Calculated properties

crystal, space group, theory, calculated band gap [eV], measured
CoTeSe, P2/m, r2SCAN, 0.00, -
Mn3RhN, P-4m2, PBE, 0.00, -
CsAuS, "Pmma, #51", HSE06, 2.44, -
Fe3(OH)Cl5, "Cm, #8", r²SCAN+rVV10, 0.97, -
β-pentalithium aluminate, -, HSE06, 6.78, -
Fe3O2Br5, "Imm2, #44", r²SCAN+U+rVV10, 1.96, -
Bi3Al2Te3I2Br7, "Cm, #8", r²SCAN+D4, 1.86, -
KNa2N, "Fm-3m, #225", HSE06, 1.25, -
cotunnite HfO2, Pnma, r2SCAN, 3.97, HfO2 (phase not stated): band gap = 5.8 eV
FeO, Pnma, r²SCAN+U, 0.93, -
Ba2ZnP2, "Ibam, #72", DD-RSH-CAM with spin-orbit coupling, 1.36, -
beryllium arsenide, "I-42d, #122", HSE06, 1.12, -
Li7N2Cl, "C2/c, #15", HSE06, 2.23, -
ReP2O7, "R-3, #148", HSE06, 3.41, -
NaAu3Te2, "P-3m1, #164", HSEsol, 0.90, -
Rb2AlS2I, "Ama2, #40", DD-r²SCANH with spin-orbit coupling, 5.86, -